Calculated properties

Task: estimate the hybrid DFT (HSE06) result for Pb substituting for Sb (PbSb) in YSbS3 [P21/m] (substituted fraction x = 1/6).
Answer: computed widest band gap in the vicinity of the Fermi level 1.422 eV and computed energy of the lowest unoccupied state relative to the highest occupied state 0.000 eV

Task: estimate the PET-OMat-S (machine-learned potential) result for RuRh8 [I4/mmm].
Answer: Voigt–Reuss–Hill shear modulus 148.0 GPa, isotropic Young's modulus in the Voigt–Reuss–Hill (VRH) scheme 370.7 GPa, elastic constant C11 465.6 GPa, elastic constant C12 107.8 GPa, elastic constant C13 175.3 GPa and elastic constant C33 399.6 GPa

Q: What does HSE06+D3 give for an ultrathin sheet of SnPtS2Se2 [Cm] (2-layer) (remark: doubtful)?
A: The ionization potential is 5.66 eV.

Task: estimate the DFT (r2SCAN) result for Cu substituting for Ag (CuAg) in Ag4Zn [C2/m] (substituted fraction x = 1/24).
Answer: energy of substitution 0.27 eV

Q: What does hybrid DFT (HSE06) give for a neutral missing Fe atom (VFe) in AgFeI4 [I-4] (30-atom supercell) (remark: not the ground state)?
A: The computed widest band gap in the vicinity of the Fermi level is 0.740 eV, the net spin magnetic moment per cell is 19 Bohr magnetons and the maximum site-projected spin moment is 3.803 Bohr magnetons.

Task: estimate the r2SCAN+D3(BJ) result for Ag substituting for Te (AgTe) (3-fold site) in rhombohedral diarsenic tritelluride (substituted fraction x = 1/21).
Answer: computed energy of the lowest unoccupied state relative to the highest occupied state 0.000 eV

Q: What does SevenNet-l3i5 (machine-learned potential) give for K substituting for La (15-fold site) in LaPtSn2 [P21/m] (1 in 8)?
A: The energy of substitution is 1.98 eV.

Q: What does PBEsol+U give for the (100) surface of ReCr2O6 [P42/mnm] (6.7 Å film) (remark: doubtful: it includes the strain energy of another functional's geometry)?
A: The γ_surf is 1.73 J/m².